DFT results

According to DD-r²SCAN, a complex of an O-site vacancy and an In-site vacancy (V_{O}–V_{In}) in InGaZnO₄ [P2/m, no. 10] (with its cations ordered, on the In site with 6 O neighbours at a mean 2.19 Å and the O site with 3 In + 1 Zn neighbours at a mean 2.12 Å, net spin 1 μB at charge 0 and 0 μB at charge -1) (remark: such values missed their lab check) has a vertical emission energy if radiative (electron capture at charge 0) of 1.00 eV, a vertical photoionization energy (electron release from charge -1) of 3.47 eV, a vertical emission energy if radiative (hole capture at charge -1) of 0.62 eV and a vertical photoionization energy (hole release from charge 0) of 3.08 eV.
At the r²SCAN+rVV10 level, an atomic Br adsorbate on dimer-reconstructed Si(100)-(2×1) carrying one Cl per dimer atom (coverage 0.85 per nm²) (remark: a bond of the surface opens) shows a vacuum level shift on adsorption of -0.11 eV and a magnitude of the adsorbate's Hirshfeld spin moment of 0.12 μB.
At the r²SCAN ΔSCF on r²SCAN+rVV10 geometries level, a surface Ru atom (bonded to 6 Al and 4 Ru, and to 2 C and Ni of the adsorbate; 0.2 Å above the adsorbate-free surface's top heavy atom; one of 2 alike) beside intact adsorbed NiCp2 on bare (110) face of RuAl (coverage 1.00 per nm²) (remark: its lab check passed, but had no case like this; partly dissociated, with a bond stretched by over 18%; its calibration, in a metal, may not carry over) shows a core-level Ru 3d5/2 binding energy (from the Fermi level, calibrated to one measured line) of 279.06 eV.
At the optB88-vdW//r²SCAN+rVV10 level, MoCl5 adsorbed on amorphous TiO₂ surface bearing 4.1 OH groups per nm² (1.46 nm² cell) (remark: not checked against measurements; includes a surface proton's move; one patch of a glass that a learned potential made) shows a molecular adsorption energy (negative if bound) of -1.39 eV.
According to RPBE//rev-vdW-DF2, the H-transfer step from adsorbed SiHOH to the Ru(0001) surface, SiHOH* → SiOH* + H* (remark: a bond is so stretched that an adsorbate may be little more than its pieces; no saddle was found on the path) has an energy of the proposed path's top above the adsorbed reactant of 0.00 eV.
According to HSE06 (relaxed in HSE06), nitrogen incorporated in place of oxygen in an amorphous oxide of In, Ga and Zn in the atomic ratio 1:1:2 (at an O site originally bonded to Ga at 1.83 Å, Zn at 1.95 Å, Zn at 1.97 Å, Zn at 2.05 Å) (remark: a learned potential made the glass; not checked against measurements, and a related check on crystals missed; one site in one model) has a reaction energy of filling the O vacancy (negative if favourable) (from ½N2, charge 0 when empty and -1 when filled, Fermi level at the conduction band minimum) of -0.03 eV and a reaction energy of filling the O vacancy (negative if favourable) (from ½N2, charge +2 when empty and -1 when filled, Fermi level at the conduction band minimum) of -0.89 eV.
At the harmonic transition-state theory on r²SCAN+rVV10//rev-vdW-DF2 level, H atom transfer from adsorbed HCN to the Si-terminated (112) surface of tetragonal WSi₂, leaving CN* (remark: the same calculation in rev-vdW-DF2 missed its lab check on barriers) shows a log10 of the backward rate constant in s⁻¹ (300 °C, per site at unit coverages) of 0.3 and a log10 of the reaction probability per collision from the gas (300 °C) of -0.1.
According to r²SCAN+rVV10//rev-vdW-DF2, the reaction 20 CoSi2(s) + Co(iPr-amd)2(g) → Si3N4(s) + 21 CoSi(s) + 16 SiC(s) + 17 H2(g) (iPr-amd: N,N'-diisopropylacetamidinate) (remark: this method missed its lab check, putting depositions too far uphill) has an electronic reaction energy of -9.68 eV, a reaction free energy with each gas at 1 bar (200 °C) of -20.98 eV, a reaction free energy with each gas at 1 bar (300 °C) of -22.57 eV and a reaction free energy with each gas at 1 bar (400 °C) of -24.15 eV.
At the r²SCAN level, W in an interstitial position (Wᵢ) in TaSi₂ [P6₂22, no. 180] (remark: not checked against measurements) shows a solution energy (against bulk W) of 5.73 eV.
At the r²SCAN level, an O atom (bonded to 3 In and 1 Zn; 3.89 Å from the defect) at interstitial H (charge -1; as a hydroxyl; nearest metals In at 2.3 Å, Zn at 2.3 Å, In at 2.4 Å, In at 2.5 Å and In at 2.9 Å) in amorphous In-Zn-O with In:Zn = 2:1 (remark: not checked against measurements; a learned potential made the glass; it may ionize in a larger cell; metals trap two of the electrons, and in HSE06 such forms are almost never as stable as charge +1; includes a lasting rearrangement of the glass; without the cell's charged background, about 0.2 eV higher per unit of positive charge; with the core hole its sign may differ) shows an initial-state O 1s binding-energy shift (relative to its element's mean in the defect-free film) of -0.70 eV and an initial-state O 1s binding-energy shift (relative to the same atom without the defect) of -0.66 eV.
At the r²SCAN+rVV10 level, the reaction O-H* + MoCl5 → O-MoCl4* + HCl at a full inhibitor layer of pinacolborane (bound by HBpin + H* → BC6H12O2* + H2; 2.8 per nm²), less one molecule per cell, on amorphous SiO₂ surface bearing 4.1 OH groups per nm² (1.45 nm² cell) (remark: not checked against measurements; one patch of a glass that a learned potential made; the slab has a lower form) shows a transition-state energy (relative to the separated reactants) of 0.29 eV, an activation barrier (from the adsorbed state) of 1.04 eV, a shift of the transition-state energy by the inhibitor (inhibited less uninhibited surface, each at its best site) of 0.70 eV, a reaction energy (from the separated reactants to the adsorbed products) of -0.07 eV and a reaction energy (from the separated reactants to the separated products) of 0.35 eV.
At the HSE06 level, hydrogen interstitial (H_i) in amorphous In-Zn oxide with In:Zn = 1:3 (mean over sites) (remark: a learned potential made the glass; not checked against measurements; only 7 of 28 sites gave a value; in r2SCAN it would probably ionise first at some sites; a larger cell would probably lower r2SCAN's barrier at most sites) shows a lowest single-hop barrier (charge -1, from H on metal to a hydroxyl) of 1.05 eV.